Computed values

r²SCAN run on diamond cubic Si in Fd-3m, Ge–Sb defect pair (Ge_Si–Sb_Si) finished: binding energy for (Ge_Si-Sb_Si)^+1 from Ge_Si^0 + Sb_Si^+1 (positive means attraction) = 0.01 eV
r²SCAN+rVV10 run on CaSn4Te5 in I4/mmm, (112) surface, ending in half a plane of CaTe over SnTe finished: out-of-plane displacement of outer calcium atoms (positive away from the slab centre) = -0.20 Å, out-of-plane displacement of outer tellurium atoms (positive away from the slab centre) = 0.06 Å
r²SCAN run on FeB-type HfSi, dilute Y impurity (remark: it replaces Hf) finished: solution energy at the solubility limit = 0.60 eV, volume change = 7.9 Å³ per solute atom
HSE06 run on AgCuTiTe3(20-1) in C2/m, outermost layer Te, subsurface Te and TiTe, from the bulk band edges finished: VBM depth below vacuum = 5.08 eV
r²SCAN with HSE06 band edges run on Ti2Ir2BiAs in Pm, interstitial H, in the growth that favours it most finished: formation energy for E_F in the middle of the band gap = 1.41 eV
r²SCAN run on CePtAl4Ge2(10-11) in R-3m, outermost layer Al, subsurface Ge and, on the other side, outermost layer Ce, subsurface Al finished: averaged surface energy E_surf = 1.30 J/m^2, mean surface stress (f_xx + f_yy)/2 (tension positive) = 0.8 N/m
r²SCAN with HSE06 band edges run on BaTaF7 in Pa-3, Hf incorporated on the Ta sublattice (Hf_Ta) finished: unpaired-spin count for q = 0 = 1, unpaired-spin count for q = -1 = 0.00
r²SCAN with HSE06 band edges run on Y3ScO6 in Ia-3, interstitial Sc (Sc_i) finished: zero-phonon line for hole capture in charge state +2 = 3.72 eV, reorganisation energy λ for hole capture by a centre of charge +2 = 0.89 eV, average phonon energy ⟨ħω⟩ for hole trapping at a defect of charge +2 = 59 meV, lower bound on the HR factor for hole capture at charge +2 = 15.1, classical activation energy for non-radiative capture of a hole by the defect with charge +2 = 2.23 eV, peak emission energy E_em for hole capture at charge +2 (if radiative) = 2.82 eV